Calculated properties

optPBE-vdW predicts that In4Ga3P5Sb2 in R3m (remark: doubtful: it includes the strain energy of another functional's geometry) has a formation energy per atom of 0.02 eV atom⁻¹.
LAK predicts that a two-dimensional crystal of CrOCl (chromium(III) oxychloride) has a magnetization M of 1.00 μB/atom.